Calculated properties

transition-state theory on r2SCAN+rVV10 run on clean W(110) surface, tetrakis(dimethylamido)zirconium adsorbed on a full inhibitor layer of acetylacetone (enol) (bound by Hacac → C5H7O2* + ½ H2; 2.7 per nm²), 1.48 nm² supercell, gas pressure 10 Pa (remark: not checked against measurements; with estimated vibrations) finished: log10(equilibrium coverage) of the molecularly adsorbed species at 250 °C, as a fraction of sites and with reactions neglected = -8.3
r2SCAN run on amorphous In-Ga oxide (In:Ga = 1:2), O atom (bonded to 3 Ga; 3.43 Å from the defect) at interstitial H (charge -1; as a hydroxyl; nearest metals Ga at 2.4 Å, In at 2.5 Å, In at 2.8 Å, Ga at 2.9 Å and Ga at 3.0 Å) (remark: such values missed their lab check; a learned potential made the glass; it may ionize in a larger cell; metals trap two of the electrons, and in HSE06 such forms are almost never as stable as charge +1) finished: ¹⁷O quadrupole coupling C_Q (eQV_zz/h) = 4.31 MHz, quadrupole asymmetry parameter η = 0.35